Simulation summary

RaGa<sub>2</sub>Te<sub>4</sub> in I422, #97
functional: r2SCAN+rVV10
m*<sub>DOS</sub> (electrons): 0.26 m_e
300 K effective density of conduction-band states N<sub>C</sub>: 3.3e+18 per cm³
energy separation between the two lowest conduction bands: 2.18 eV
m<sub>h</sub>: 0.83 m_e
density-of-states mass m<sub>d</sub>* for holes: 2.0 m_e
effective DOS N<sub>v</sub> (T = 300 K): 7e+19 per cm³